1. NaBiSe2 (No. 166): DFT-HSE06 theoretical band gap 1.70 eV